Calculated properties

- Al4PAs3 (space group Pmm2): GW (G₀W₀@PBE) calculated energy band gap 2.0 eV
- cotunnite HfO2 (space group Pnma, #62), pressurized to 1.5 GPa: PBE0@PBE calculated energy band gap 5.8 eV [experiment: HfO2 (phase not stated) at ambient pressure: band gap 5.68 eV (approximate value)]
- HfMoSeTe3 (space group P3m1, #156), (0001) biaxial strain, ε = -1%: DFT-LDA calculated energy band gap 0.0 eV
- Bi3AlO6 (space group R3), +1.5% biaxial strain in the (0001) plane: PBE0@PBE calculated energy band gap 4.1 eV
- ordered In0.5Al0.5Sb (space group R3m, #160): DFT (PBEsol) calculated energy band gap 0.4 eV
- cubic BaTiO3 (space group Pm-3m): HSE03 calculated energy band gap 2.9 eV [experiment: band gap 3.41 eV (thermal gap from high-temperature equilibrium conductivity (above 600 C), conductivity minimum vs PO2)]
- ordered Si0.5Ge0.5 (space group P2_1/m, #11), (001) biaxial strain, ε = -1%: hybrid DFT (HSE06) (remark: doubtful: the step to a band edge, which was taken from another method's bands, may not hold here) calculated energy band gap 0.9 eV [experiment: Si0.5Ge0.5 (alloy, amorphous): optical gap 1.45 eV (film, hydrogenated a-Si,Ge:H, about 50 at.% Ge, glow discharge, Tauc plot)]
- WRh3 (space group P6_3/mmc, #194), (0001) plane strained biaxially by +2%, remaining dimensions unchanged: DFT (PBE) calculated energy band gap 0.0 eV